First-principles data

the gas-phase reaction WCl5 + cyclo[NHSiH2NHSiH2] → W(cyclo[NSiH2NHSiH2])Cl4 + HCl, second reactant: a molecular model of a silazane ring of two Si; surface modeled: silicon nitride by transition-state theory with Eckart tunneling on PBE0-D3(BJ)//ωB97X-D3(BJ) (remark: not checked against measurements; a structure keeps a stray imaginary mode; overstated, as the saddle lies below the reactants; strong spin-orbit coupling is left out) => log10 rate constant (cm3 molecule-1 s-1, 100 °C, high-P limit) -12.3, log10 rate constant (cm3 molecule-1 s-1, 200 °C, high-P limit) -12.9, log10 rate constant (cm3 molecule-1 s-1, 300 °C, high-P limit) -13.2, log10 rate constant (cm3 molecule-1 s-1, 400 °C, high-P limit) -13.4
metathesis reaction BBr3 + BH3 → BHBr2 + BH2Br in the gas phase by transition-state theory with Eckart tunneling on r2SCAN-D4//ωB97X-D3(BJ) (remark: not checked against measurements; overstated, as the saddle lies below the reactants) => log10 rate constant (cm3 molecule-1 s-1, 100 °C, high-P limit) -10.8, log10 rate constant (cm3 molecule-1 s-1, 200 °C, high-P limit) -11.2, log10 rate constant (cm3 molecule-1 s-1, 300 °C, high-P limit) -11.4, log10 rate constant (cm3 molecule-1 s-1, 400 °C, high-P limit) -11.6
the gas-phase reaction CH3CH2OH + SiH(OSiH3)3 → H2 + Si(OSiH3)3(OCH2CH3), second reactant: a molecular model of a hydride; surface modeled: silica by transition-state theory with Eckart tunneling on PW6B95-D3(BJ)//ωB97X-D3(BJ) (remark: not checked against measurements) => log10 rate constant (cm3 molecule-1 s-1, 100 °C, high-P limit) -30.9, log10 rate constant (cm3 molecule-1 s-1, 200 °C, high-P limit) -27.7, log10 rate constant (cm3 molecule-1 s-1, 300 °C, high-P limit) -25.5, log10 rate constant (cm3 molecule-1 s-1, 400 °C, high-P limit) -24.0
the gas-phase protolysis TaI5 + N2H4 → Ta(NH2NH)I4 + HI by transition-state theory with Eckart tunneling on PBE0-D3(BJ)//ωB97X-D3(BJ) (remark: the same calculation in ωB97M-V missed its lab check on rates; overstated, as the saddle lies below the reactants) => log10 rate constant (cm3 molecule-1 s-1, 100 °C, high-P limit) -9.7, log10 rate constant (cm3 molecule-1 s-1, 200 °C, high-P limit) -10.8, log10 rate constant (cm3 molecule-1 s-1, 300 °C, high-P limit) -11.7, log10 rate constant (cm3 molecule-1 s-1, 400 °C, high-P limit) -12.2
gas-phase reaction Mo(cyclo[CH2CHCHCHCHCHCH])(CO)2 + SiH3NHSiH3 → MoH(cyclo[CH2CHCHCHCHCHCH])(N(SiH3)2)(CO)2, second reactant: a molecular model of an imide bridge; surface modeled: silicon nitride by transition-state theory with Eckart tunneling on PW6B95-D3(BJ)//ωB97X-D3(BJ) (remark: not checked against measurements) => log10 rate constant (cm3 molecule-1 s-1, 100 °C, high-P limit) -16.5, log10 rate constant (cm3 molecule-1 s-1, 200 °C, high-P limit) -16.4, log10 rate constant (cm3 molecule-1 s-1, 300 °C, high-P limit) -16.3, log10 rate constant (cm3 molecule-1 s-1, 400 °C, high-P limit) -16.2
the gas-phase silylation AlH(CH3)2 + SiHCl3 → AlH(SiCl3)(CH3) + CH4 by transition-state theory with Eckart tunneling on r2SCAN-D4//ωB97X-D3(BJ) (remark: not checked against measurements) => log10 rate constant (cm3 molecule-1 s-1, 100 °C, high-P limit) -27.3, log10 rate constant (cm3 molecule-1 s-1, 200 °C, high-P limit) -24.7, log10 rate constant (cm3 molecule-1 s-1, 300 °C, high-P limit) -22.9, log10 rate constant (cm3 molecule-1 s-1, 400 °C, high-P limit) -21.6
the gas-phase oxidative addition W(CO)5 + SiH2Cl2 → W(SiH2Cl)Cl(CO)5 by transition-state theory with Eckart tunneling on PBE0-D3(BJ)//ωB97X-D3(BJ) (ωB97X-V for some structures) (remark: the same calculation in ωB97M-V missed its lab check on rates; overstated, as the saddle lies below the reactants; may be far slower at low pressure) => log10 rate constant (cm3 molecule-1 s-1, 100 °C, high-P limit) -14.9, log10 rate constant (cm3 molecule-1 s-1, 200 °C, high-P limit) -14.9, log10 rate constant (cm3 molecule-1 s-1, 300 °C, high-P limit) -14.9, log10 rate constant (cm3 molecule-1 s-1, 400 °C, high-P limit) -14.9
gas-phase reaction CoCp(CO) + SiF(OH)(OSiH3)2 → CoH(OSiF(OSiH3)2)Cp(CO), second reactant: a molecular model of a silanol beside a fluoride; surface modeled: silica by transition-state theory with Eckart tunneling on r2SCAN-D4//ωB97X-D3(BJ) (remark: not checked against measurements; needs a change of spin, so may be far slower) => log10 of the high-pressure-limit rate constant (cm³ molecule⁻¹ s⁻¹) for the singlet pathway at 100 °C -22.2, log10 of the high-pressure-limit rate constant (cm³ molecule⁻¹ s⁻¹) for the singlet pathway at 200 °C -21.4, log10 of the high-pressure-limit rate constant (cm³ molecule⁻¹ s⁻¹) for the singlet pathway at 300 °C -20.8, log10 of the high-pressure-limit rate constant (cm³ molecule⁻¹ s⁻¹) for the singlet pathway at 400 °C -20.3
the gas-phase silylation Ru(CH3)Cp(CO)2 + SiH4 → Ru(SiH3)Cp(CO)2 + CH4 by transition-state theory with Eckart tunneling on PBE0-D3(BJ)//ωB97X-D3(BJ) (remark: not checked against measurements; part of the path wasn't followed, so the barrier may be higher) => log10 rate constant (cm3 molecule-1 s-1, 100 °C, high-P limit) -32.7, log10 rate constant (cm3 molecule-1 s-1, 200 °C, high-P limit) -28.5, log10 rate constant (cm3 molecule-1 s-1, 300 °C, high-P limit) -25.7, log10 rate constant (cm3 molecule-1 s-1, 400 °C, high-P limit) -23.7
gas-phase reaction HfCpCl3 + SiCl(OSiH3)3 → HfCl4 + Si(OSiH3)3(cyclo[CHCHCHCHCH]), second reactant: a molecular model of a chloride; surface modeled: silica by transition-state theory with Eckart tunneling on ωB97M-V//ωB97X-D3(BJ) (remark: not checked against measurements) => log10 rate constant (cm3 molecule-1 s-1, 100 °C, high-P limit) -46.5, log10 rate constant (cm3 molecule-1 s-1, 200 °C, high-P limit) -40.6, log10 rate constant (cm3 molecule-1 s-1, 300 °C, high-P limit) -36.6, log10 rate constant (cm3 molecule-1 s-1, 400 °C, high-P limit) -33.8
Rh(CH2CHCH2)3 + H2O2 → Rh(CH2CHCH2)2(OOH) + CH3CHCH2 (gas-phase protonolysis) by transition-state theory with Eckart tunneling on PW6B95-D3(BJ)//ωB97X-D3(BJ) (remark: the same calculation in ωB97M-V missed its lab check on rates) => log10 rate constant (cm3 molecule-1 s-1, 100 °C, high-P limit) -20.9, log10 rate constant (cm3 molecule-1 s-1, 200 °C, high-P limit) -19.7, log10 rate constant (cm3 molecule-1 s-1, 300 °C, high-P limit) -18.8, log10 rate constant (cm3 molecule-1 s-1, 400 °C, high-P limit) -18.2
gas-phase ligand exchange Ru(C2H5)Cp(CO)2 + AlI3 → RuCpI(CO)2 + Al(C2H5)I2 by transition-state theory with Eckart tunneling on PBE0-D3(BJ)//ωB97X-D3(BJ) (remark: not checked against measurements) => log10 rate constant (cm3 molecule-1 s-1, 100 °C, high-P limit) -18.4, log10 rate constant (cm3 molecule-1 s-1, 200 °C, high-P limit) -18.0, log10 rate constant (cm3 molecule-1 s-1, 300 °C, high-P limit) -17.7, log10 rate constant (cm3 molecule-1 s-1, 400 °C, high-P limit) -17.5
SiCl(CH3)3 + N2H4 → Si(CH3)3(NHNH2) + HCl (gas-phase protonolysis) by transition-state theory with Eckart tunneling on PW6B95-D3(BJ)//ωB97X-D3(BJ) (remark: the same calculation in ωB97M-V missed its lab check on rates) => log10 rate constant (cm3 molecule-1 s-1, 100 °C, high-P limit) -25.1, log10 rate constant (cm3 molecule-1 s-1, 200 °C, high-P limit) -22.9, log10 rate constant (cm3 molecule-1 s-1, 300 °C, high-P limit) -21.5, log10 rate constant (cm3 molecule-1 s-1, 400 °C, high-P limit) -20.4
Ir(CH2CHCH2)(CO)3 + N2H4 → Ir(NH2NH)(CO)3 + CH3CHCH2 (gas-phase protonolysis) by transition-state theory with Eckart tunneling on PW6B95-D3(BJ)//ωB97X-D3(BJ) (remark: the same calculation in ωB97M-V missed its lab check on rates) => log10 rate constant (cm3 molecule-1 s-1, 100 °C, high-P limit) -24.2, log10 rate constant (cm3 molecule-1 s-1, 200 °C, high-P limit) -22.3, log10 rate constant (cm3 molecule-1 s-1, 300 °C, high-P limit) -20.9, log10 rate constant (cm3 molecule-1 s-1, 400 °C, high-P limit) -20.0
the gas-phase oxygen transfer CuCl + N2O → CuOCl + N2 by transition-state theory with Eckart tunneling on ωB97M-V//ωB97X-D3(BJ) (remark: this method missed its lab check on rates; spin-contaminated; needs a change of spin, so may be far slower) => log10 of the high-pressure-limit rate constant (cm³ molecule⁻¹ s⁻¹) for the singlet pathway at 100 °C -25.4, log10 of the high-pressure-limit rate constant (cm³ molecule⁻¹ s⁻¹) for the singlet pathway at 200 °C -22.6, log10 of the high-pressure-limit rate constant (cm³ molecule⁻¹ s⁻¹) for the singlet pathway at 300 °C -20.7, log10 of the high-pressure-limit rate constant (cm³ molecule⁻¹ s⁻¹) for the singlet pathway at 400 °C -19.3
CrO2Cl2 + HCOOH → CrO2(HCOO)Cl + HCl (gas-phase protonolysis) by transition-state theory with Eckart tunneling on ωB97M-V//ωB97X-D3(BJ) (remark: this method missed its lab check on rates) => log10 rate constant (cm3 molecule-1 s-1, 100 °C, high-P limit) -23.7, log10 rate constant (cm3 molecule-1 s-1, 200 °C, high-P limit) -21.8, log10 rate constant (cm3 molecule-1 s-1, 300 °C, high-P limit) -20.5, log10 rate constant (cm3 molecule-1 s-1, 400 °C, high-P limit) -19.6
gas-phase reaction MoF6 + C6H5OH → Mo(OC6H5)F5 + HF, second reactant: a molecular model of a phenolic hydroxyl; surface modeled: an oxidised carbon mask, or a resist by transition-state theory with Eckart tunneling on PBE0-D3(BJ)//ωB97X-D3(BJ) (remark: not checked against measurements) => log10 rate constant (cm3 molecule-1 s-1, 100 °C, high-P limit) -22.8, log10 rate constant (cm3 molecule-1 s-1, 200 °C, high-P limit) -21.3, log10 rate constant (cm3 molecule-1 s-1, 300 °C, high-P limit) -20.2, log10 rate constant (cm3 molecule-1 s-1, 400 °C, high-P limit) -19.5
gas-phase protolytic ligand exchange between Zn(C2H5)2 and (CH3)2NNH2 forming Zn(CH3N(CH3)NH)(C2H5) and C2H6 by transition-state theory with Eckart tunneling on ωB97M-V//ωB97X-D3(BJ) (remark: this method missed its lab check on rates) => log10 rate constant (cm3 molecule-1 s-1, 100 °C, high-P limit) -27.4, log10 rate constant (cm3 molecule-1 s-1, 200 °C, high-P limit) -25.1, log10 rate constant (cm3 molecule-1 s-1, 300 °C, high-P limit) -23.5, log10 rate constant (cm3 molecule-1 s-1, 400 °C, high-P limit) -22.3
WO2Cl2 + NH3 → WO(NH2)(OH)Cl2 (addition, gas phase) by transition-state theory with Eckart tunneling on CCSD(T)//ωB97X-D3(BJ) (remark: not checked against measurements; may be far slower at low pressure; its basis overbinds saddles with such heavy atoms, so the barrier is probably too low) => log10 rate constant (cm3 molecule-1 s-1, 100 °C, high-P limit) -24.2, log10 rate constant (cm3 molecule-1 s-1, 200 °C, high-P limit) -22.1, log10 rate constant (cm3 molecule-1 s-1, 300 °C, high-P limit) -20.6, log10 rate constant (cm3 molecule-1 s-1, 400 °C, high-P limit) -19.5
metathesis reaction SiF4 + AlCl3 → SiClF3 + AlCl2F in the gas phase by transition-state theory with Eckart tunneling on CCSD(T)//ωB97X-D3(BJ) (remark: not checked against measurements) => log10 rate constant (cm3 molecule-1 s-1, 100 °C, high-P limit) -19.4, log10 rate constant (cm3 molecule-1 s-1, 200 °C, high-P limit) -18.3, log10 rate constant (cm3 molecule-1 s-1, 300 °C, high-P limit) -17.6, log10 rate constant (cm3 molecule-1 s-1, 400 °C, high-P limit) -17.0
the gas-phase abstraction HfCl4 + SiCl3 → HfCl3 + SiCl4 by transition-state theory with Eckart tunneling on PBE0-D3(BJ)//ωB97X-D3(BJ) (remark: not checked against measurements; strong spin-orbit coupling is left out) => log10 rate constant (cm3 molecule-1 s-1, 100 °C, high-P limit) -18.4, log10 rate constant (cm3 molecule-1 s-1, 200 °C, high-P limit) -17.7, log10 rate constant (cm3 molecule-1 s-1, 300 °C, high-P limit) -17.2, log10 rate constant (cm3 molecule-1 s-1, 400 °C, high-P limit) -16.8
gas-phase oxidative addition of Si2H6 to Pt(PF3)3 to form Pt(SiH3)2(PF3)3 by transition-state theory with Eckart tunneling on PW6B95-D3(BJ)//ωB97X-D3(BJ) (remark: the same calculation in ωB97M-V missed its lab check on rates; may be far slower at low pressure) => log10 rate constant (cm3 molecule-1 s-1, 100 °C, high-P limit) -16.3, log10 rate constant (cm3 molecule-1 s-1, 200 °C, high-P limit) -16.0, log10 rate constant (cm3 molecule-1 s-1, 300 °C, high-P limit) -15.7, log10 rate constant (cm3 molecule-1 s-1, 400 °C, high-P limit) -15.5
metathesis reaction Si(CH3)4 + SiH2Cl2 → SiCl(CH3)3 + SiH2ClCH3 in the gas phase by transition-state theory with Eckart tunneling on PW6B95-D3(BJ)//ωB97X-D3(BJ) (remark: not checked against measurements) => log10 rate constant (cm3 molecule-1 s-1, 100 °C, high-P limit) -45.0, log10 rate constant (cm3 molecule-1 s-1, 200 °C, high-P limit) -38.6, log10 rate constant (cm3 molecule-1 s-1, 300 °C, high-P limit) -34.4, log10 rate constant (cm3 molecule-1 s-1, 400 °C, high-P limit) -31.5